Crystal, Space group, System, Functional, Change in net magnetic moment per vacancy [μ_B]
Mg14Ag13 intermetallic, Pm-3m, neutral Mg vacancy (V_Mg), r2SCAN meta-GGA, 0.00
Cu2BeGeS4, I-42m, neutral Cu vacancy (V_Cu), r2SCAN meta-GGA, 0.00
PtSnSe (platinum tin selenide), P2_13, neutral Se vacancy (V_Se), r2SCAN+rVV10, 0.00
Mn4N3 (manganese nitride), I4/mmm, neutral N vacancy (V_N), r2SCAN meta-GGA, -1.52
LiIr2Zn4 intermetallic, I4/mmm, neutral Zn vacancy (V_Zn), r2SCAN meta-GGA, 0.00
LiNbO3-type zinc metastannate, -, neutral Zn vacancy (V_Zn), r2SCAN meta-GGA, 1.99
CrRe2O8 (chromium rhenium oxide), P-3m1, neutral O vacancy (V_O), r2SCAN meta-GGA, 0.00
Ti4ON3, Pm-3m, neutral Ti vacancy, r2SCAN meta-GGA, 0.00
Ba2CaTeO6, Fm-3m, neutral O vacancy, HSE06 hybrid DFT, 0.00
tetragonal thallium indium ditelluride, -, neutral Tl vacancy (V_Tl), r2SCAN+rVV10, 0.00
CdAlSbTe, Pmn2_1, neutral Te vacancy (V_Te), r2SCAN+rVV10, 0.00
CdIn4As4Se, R3m, neutral Se vacancy (V_Se), r2SCAN meta-GGA, 0.00
AlIr2O6 (aluminum iridium oxide), P4_2/mnm, neutral O vacancy (V_O), r2SCAN meta-GGA, 0.00
FeB2 (iron diboride), Pmmn, neutral Fe vacancy (V_Fe), r2SCAN meta-GGA, 0.16
weberite-type calcium pyroantimonate, -, neutral Ca vacancy (V_Ca), r2SCAN meta-GGA, 2
AgMg2AlSe4 (silver magnesium aluminum selenide), Pmn2_1, neutral Mg vacancy (V_Mg), r2SCAN+rVV10, 2
Ca6TiO8 (calcium titanium oxide), Fm-3m, neutral O vacancy (V_O), r2SCAN meta-GGA, 0.00
Cu2ZnGeTe2S2, C2, neutral S vacancy (V_S), r2SCAN+rVV10, 0.00
Rb2PdSe2 (rubidium palladium selenide), Immm, neutral Pd vacancy (V_Pd), r2SCAN+rVV10, 0.00
Rb3Au3I8 (rubidium gold iodide), C2/c, neutral I vacancy (V_I), r2SCAN+rVV10, 1
ordered CdTe0.2Se0.8, Imm2, neutral Cd vacancy (V_Cd), r2SCAN+rVV10, 0.00
inverse spinel NFO, Imma, neutral O vacancy (V_O), r2SCAN+U, 0.00
Ti3Ge2 (titanium germanide), P4/mbm, neutral Ti vacancy (V_Ti), r2SCAN meta-GGA, 3.23
AgZn2InTe4 (silver zinc indium telluride), I-42m, neutral Zn vacancy (V_Zn), r2SCAN+rVV10, 0.00